Computed values

Compound; Space group; Case; Theory; ΔE vs. the undeformed cell [meV per atom]; ⟨σ_∥⟩ (tension positive) [GPa]
Ba₂LaTaO₆; C2/m; -1% equibiaxial strain in (001); PET-OMAD-S (machine-learned potential); 1.231; -1.245